Simulation summary

With PBEsol, we obtain for ordered Si3Ge0.5Sn1.5C (space group No. 8) (remark: doubtful: the cell and its end members may not have kept one structure) an energy of mixing from Si2GeSn and Si2CSn in the Cm structure of 88.08 meV/atom.